Calculations on BeZn3Se4 (P-43m) (-1.5% uniaxial strain along [001]) with r2SCAN meta-GGA yield a mean electron effective mass of 0.16 electron masses.

Calculations on Ga4Al2AsSb5 (C2, no. 5) ((001) plane strained biaxially by -0.5%) with M06-2X yield a calculated smallest direct gap of 3.386 eV.

Calculations on SnSi5C6 (R3, no. 146) (-1% [0001] uniaxial strain) with PET-OMAD-S (machine-learned potential) yield an energy relative to the unstrained cell of 1.585 meV/atom and a uniaxial stress, positive in tension of -4.591 GPa.

Calculations on HfAuSiAs (P4/nmm, no. 129) with MACE-MPA-0 (machine-learned potential) (remark: without LO-TO splitting) yield a highest zone-center phonon frequency of 272 cm⁻¹.

Calculations on LaZnGeI (R-3m, no. 166) ((0001) plane strained biaxially by +1.2%) with r2SCAN+D3(BJ) yield an energy relative to the unstrained cell of 2.504 meV/atom and a mean in-plane stress, positive in tension of 1.171 GPa.

Calculations on NbMo3Se5Te3 (P3m1, no. 156) with r2SCAN+D3(BJ) yield a volume of 22.6 Å³ per atom.

Calculations on In3Al3S2Te4 (Cm, no. 8) with r2SCAN+D3(BJ) yield a mean distance from the Al site to its 4 nearest neighbours of 2.553 Å.

With SevenNet-l3i5 (machine-learned potential), we obtain for Rb3SbF6 (R3, no. 146) a lowest optical phonon at the zone centre (negative if imaginary) of 74.38 cm⁻¹.